tetragonal Ni3Co3Fe2 [#115] / TPSS / electronic DOS in a window of about ±0.4 eV centered on the Fermi energy: 0.777 states/eV per atom / degree of spin polarisation around E_F: -46.87 % / maximum site-projected spin moment: 2.720 μ_B
tetragonal elemental iron (Fe) [#139], substitutional Al, 1 in 32 / PBE / unit cell dimension a: 2.425 Å / cell parameter along the c axis: 3.695 Å / ⟨d_NN⟩ (dopant site, 12-fold coordination): 2.538 Å / per-atom volume change ΔV/V_0: 1.039 %